DFT results

| Compound | System | Method | Remark | Relative energy with respect to the ferroelectric Pca2_1 phase [meV per formula unit] |
|---|---|---|---|---|
| antipolar Pbca phase of HfO2 with In and Ta substituted on 3.12% and 3.12% of the cation sites, respectively | stress-free, one quasi-random Hf30InTaO64 cell | DFT (PBEsol) | not checked against measurements | -16.9 |
| tetragonal (P42/nmc) HfO2:Sr with Sr at a cation-site fraction of 9.38% and compensating V_O at an O-site fraction of 4.69% | stress-free, one quasi-random Hf29Sr3O61 cell | DFT (r2SCAN) | the same calculation in r2SCAN+rVV10 missed its lab check; the polar phase is strongly distorted; the tetragonal cell is distorted, and is tetragonal only on average | -68.8 |
| t-phase (P42/nmc) Hf0.5Zr0.5O2 with Y and Ti dopants on 6.25% and 3.12% of the cation sites and compensating vacancies on 1.56% of the O sublattice | stress-free, one quasi-random Zr15Hf14Y2TiO63 cell | r2SCAN+rVV10 | this method missed its lab check | 6.7 |
| antipolar orthorhombic (Pbca) ZrO2 with Al on 9.38% of the cation sites and V on 9.38% of the cation sites | stress-free, one quasi-random Zr26Al3V3O64 cell | r2SCAN+rVV10 | not checked against measurements; the polar phase is strongly distorted | 43.5 |
| Pbcn-phase HfO2 with Al and Nb substituting 12.5% and 12.5% of the cations, respectively | stress-free, one quasi-random Hf24Al4Nb4O64 cell | DFT-LDA | not checked against measurements | 43.5 |
| Hf0.5Zr0.5O2 in the non-polar Pbcn phase with W substituting on 12.5% of cation sites and cation vacancies on 6.25% of cation sites compensating the charge | stress-free, one quasi-random Zr14Hf12W4O64 cell | DFT (PBEsol) | not checked against measurements; the polar phase is strongly distorted | -7.3 |
| antipolar orthorhombic Hf0.5Zr0.5O2 (space group Pbca) with an anion-site N fraction of 6.25% and a compensating O-site vacancy fraction of 3.12% | stress-free, one quasi-random Hf16Zr16O58N4 cell | HSE06 on r2SCAN+rVV10 geometries | not checked against measurements | 8.9 |
| monoclinic (P21/c) HfO2 with Nb on 12.5% of the cation sites and N on 6.25% of the anion sites | stress-free, one quasi-random Hf28Nb4O60N4 cell | DFT-LDA | not checked against measurements | -61.6 |
| antipolar Pbca phase of ZrO2 with Al and Ta substituted on 6.25% and 6.25% of the cation sites, respectively | stress-free, one quasi-random Zr28Al2Ta2O64 cell | DFT-LDA | not checked against measurements | 3.2 |
| boron-doped HfO2, monoclinic P21/c polymorph, 6.25% cation-site substitution, 1.56% of O sites vacant as compensation | stress-free, one quasi-random Hf30B2O63 cell | r2SCAN+rVV10 | not checked against measurements | -43.8 |
| tetragonal (P42/nmc) HfO2:Nd with Nd at a cation-site fraction of 6.25% and compensating V_O at an O-site fraction of 1.56% | stress-free, one quasi-random Hf30Nd2O63 cell | DFT (PBEsol) | the same calculation in r2SCAN+rVV10 missed its lab check; the tetragonal cell is distorted, and is tetragonal only on average | 27.3 |
| manganese-doped ZrO2, monoclinic P21/c polymorph, 6.25% cation-site substitution, 3.12% of O sites vacant as compensation | stress-free, one quasi-random Zr30Mn2O62 cell | DFT (PBEsol) | not checked against measurements | -50.9 |